DFT results

titanium monosilicide (space group Cmmm, orthorhombic), +1.12% shear strain between [010] and [001]; PET-OMAD-S (machine-learned potential); lowest Γ-point phonon frequency excluding acoustic modes (imaginary reported as negative) 188.4 cm⁻¹
wurtzite InP (space group P63mc); PET-MAD-S 1.6+D3(BJ) (machine-learned potential); VRH shear modulus G 29.55 GPa; isotropic Young's modulus in the Voigt–Reuss–Hill (VRH) scheme 77.31 GPa; C11 109.8 GPa; C12 52.17 GPa; C13 37.36 GPa; C33 131.5 GPa [experimental value: InP (F-43m): shear modulus 33 GPa, Young's modulus 95 GPa (polycrystal)]
TiVO4 (space group I-4m2), at 12 GPa; DFT-PBEsol; unit-cell parameter a 3.730 angstrom; lattice constant c 8.750 angstrom; density 4.442 g/cc; ⟨d_NN⟩ 1.882 angstrom; minimum first-shell coordination distance d_min of O 1.877 angstrom; first-shell O bond distance (max.) 1.974 angstrom
ScInAlN3 (space group P3m1, trigonal), on the lattice of ScInGaN3; GW (G0W0 from PBEsol); computed minimum direct band gap 3.253 eV
Pb3HgSeTe3 (space group R3m); DFT-PBEsol; volume 40 Å3/atom
Mn2FePdNi12 (space group Pmmm, orthorhombic); PW91; density of states N(E) averaged over approximately E_F ± 0.4 eV 1.128 states/eV per atom; spin polarisation of the electronic states near the Fermi level -25.00 %; largest atomic spin magnetic moment 3.095 μB
YSc4InN6 (space group Amm2), +2.4% biaxial strain in the (001) plane; DFT-PBEsol; computed minimum direct band gap 1.003 eV
CSi7 (space group Pmm2, orthorhombic); DFT-PBEsol; B_0 106 GPa
CdO (space group Fm-3m); DFT-PBEsol; Γ-point frequency of the computational cell's topmost phonon branch 431.6 cm⁻¹
SiSn (space group Pm-3m, cubic); SCAN; density of states N(E) averaged over approximately E_F ± 0.2 eV 0.502 states/eV per atom; Fermi velocity averaged over the Fermi surface 15.35 10⁵ m/s
BaSrCd4Si4 (space group Cm, monoclinic), +1% biaxial strain in the (001) plane; DFT-PBEsol; unit-cell parameter a 12.30 angstrom; b lattice parameter 4.582 angstrom; lattice constant c 8.884 angstrom; density 5.691 g/cc; ⟨d_NN⟩ 2.746 angstrom; minimum first-shell coordination distance d_min of Si 2.465 angstrom
CuSn5O6 (space group P4mm, tetragonal); rev-vdW-DF2; density 6.077 g/cc; ⟨d_NN⟩ 2.170 angstrom; unit-cell parameter a 3.842 angstrom; lattice constant c 13.94 angstrom; mean distance d_avg of the 4 nearest atoms from the Cu site 1.953 angstrom
K2Hg2BiSb (space group P-6m2, hexagonal); DFT-PBEsol (remark: without LO-TO splitting); top zone-centre optical mode 130 cm⁻¹
ScGaO3 (space group R3c, rhombohedral); DFT-PBE; formation energy per atom -2.6 eV per atom
boron nitride (space group P-6m2, hexagonal); rev-vdW-DF2; VRH shear modulus G 96.29 GPa; isotropic Young's modulus in the Voigt–Reuss–Hill (VRH) scheme 235.0 GPa; C11 888.9 GPa; C12 201.1 GPa; C13 -0.60 GPa [experimental value: BN (cubic, F-43m): shear modulus 409 GPa; BN (hexagonal, P63/mmc): Young's modulus 85.91 GPa (ceramic, 296 K, hot-pressed, anisotropic, parallel direction)]
MgZn3S4 (space group P3m1, trigonal), +0.75% biaxial strain in the (0001) plane; r²SCAN+D3(BJ); lowest Γ-point phonon frequency excluding acoustic modes (imaginary reported as negative) 53.51 cm⁻¹